Formula & Symmetry & Case & measured & Functional & Remark & Result \\
\hline
Sr5LaN4 (strontium lanthanum nitride) & C2/m, #12 & biaxial ε_∥ = +0.5%, (100) plane & - & vdW-DF-cx & doubtful: the average over energy may be far from the value at the Fermi level itself, and can even change the other way & near-Fermi-level density of states (DOS, window half-width ≈ 0.2 eV) 0.291 states/eV per atom \\
WNi4Ag3 & I4/mmm & on the lattice of WPt4Ag3 & - & r2SCAN+rVV10 & - & near-Fermi-level density of states (DOS, window half-width ≈ 0.2 eV) 0.567 states/eV per atom \\
TiAl3-type Pd3In & I4/mmm, #139 & - & - & MS-B86bl & - & near-Fermi-level density of states (DOS, window half-width ≈ 0.2 eV) 0.457 states/eV per atom; average band velocity magnitude at E_F 5.744 10⁵ m/s \\
intermetallic VZnCd2In3 & C2/m, #12 & - & - & SOGGA & - & near-Fermi-level density of states (DOS, window half-width ≈ 0.2 eV) 0.380 states/eV per atom \\
intermetallic Rh3Ni4 & C2/m, #12 & - & - & mBEEF & - & near-Fermi-level density of states (DOS, window half-width ≈ 0.2 eV) 1.547 states/eV per atom \\
WRuNi2Ge2 (tungsten ruthenium nickel germanide) & P4mm, #99 & - & - & HISS & - & near-Fermi-level density of states (DOS, window half-width ≈ 0.2 eV) 0.140 states/eV per atom; spin polarisation near the Fermi level 28.48 %; largest on-site spin moment 1.331 μB \\
KYNb2O6 (potassium yttrium niobium oxide) & I-42m, #121 & - & - & DFT (PBEsol) & - & near-Fermi-level density of states (DOS, window half-width ≈ 0.2 eV) 0.376 states/eV per atom \\
Cu2GeS3 & Imm2 & at 2.5 GPa & - & PBEsol+D3(BJ) & - & near-Fermi-level density of states (DOS, window half-width ≈ 0.2 eV) 0.076 states/eV per atom \\
intermetallic Sc3Mn2Ag & P4/mmm, #123 & - & - & r2SCAN meta-GGA & doubtful: it relaxed to a cell whose proportions differ from the given one's by over 8% & near-Fermi-level density of states (DOS, window half-width ≈ 0.2 eV) 1.121 states/eV per atom; spin polarisation near the Fermi level -40.31 %; polycrystalline shear modulus in the Voigt-Reuss-Hill approximation 30.77 GPa; Hill Young's modulus E_H 80.19 GPa; C11 91.70 GPa; C12 53.70 GPa \\
intermetallic URhAl & P-62m, #189 & - & ordered moment 0.94 μB (ZrNiAl type, for U, polarized neutron diffraction) & DFT (PBEsol) & - & near-Fermi-level density of states (DOS, window half-width ≈ 0.2 eV) 1.686 states/eV per atom; spin polarisation near the Fermi level 50.25 %; largest on-site spin moment 1.552 μB \\
intermetallic LuCuBi2 & P4/nmm, #129 & - & - & r2SCAN meta-GGA & - & near-Fermi-level density of states (DOS, window half-width ≈ 0.2 eV) 0.311 states/eV per atom \\
B2 TiCo & Pm-3m & - & - & MGGAC & - & near-Fermi-level density of states (DOS, window half-width ≈ 0.2 eV) 0.606 states/eV per atom; average band velocity magnitude at E_F 4.034 10⁵ m/s; spin polarisation near the Fermi level 70.28 %; largest on-site spin moment 1.445 μB \\
intermetallic VNbFe4 & F-43m, #216 & at the lattice parameters of VReFe4 & - & DFT (PBEsol) & doubtful & near-Fermi-level density of states (DOS, window half-width ≈ 0.2 eV) 1.201 states/eV per atom; spin polarisation near the Fermi level 5.35 %; polycrystalline shear modulus in the Voigt-Reuss-Hill approximation 133.3 GPa; Hill Young's modulus E_H 347.9 GPa; C11 456.0 GPa; C12 218.7 GPa \\
intermetallic NbNi2 & Immm, #71 & under +2.4% shear between [001] and [100] & - & DFT (PBEsol) & - & near-Fermi-level density of states (DOS, window half-width ≈ 0.2 eV) 0.730 states/eV per atom; average band velocity magnitude at E_F 3.961 10⁵ m/s; energy difference ΔE with respect to the unstrained lattice 1.190 meV/atom; shearing stress (τ) 1.206 GPa \\
Ti4RhCo3 & P4/mmm & on the lattice of Sc4RhCo3 & - & PBEsol+SOC & - & near-Fermi-level density of states (DOS, window half-width ≈ 0.2 eV) 1.155 states/eV per atom; largest on-site spin moment 1.185 μB; maximum absolute site-resolved orbital moment m_orb 0.054 μB \\
intermetallic FeRh4Zn2Sn & P4/mmm, #123 & - & - & r2SCAN meta-GGA & - & near-Fermi-level density of states (DOS, window half-width ≈ 0.2 eV) 0.193 states/eV per atom; spin polarisation near the Fermi level -18.87 %; largest on-site spin moment 3.503 μB; orbital part of the moment on the most strongly magnetic element 0.059 μB \\